Task: estimate the PBEsol result for AlGa2PSe3 (Cm) (in the unit cell of Ga2AlAsSe3).
Answer: mean electron effective mass 0.12 m_e

Q: What does PBEsol give for Ni7Rh (Fm-3m)?
A: The density of states within about 0.2 eV of the Fermi level is 1.651 states/eV per atom, the spin polarisation near the Fermi level is -63.90 % and the largest spin moment on one atom is 0.794 μB.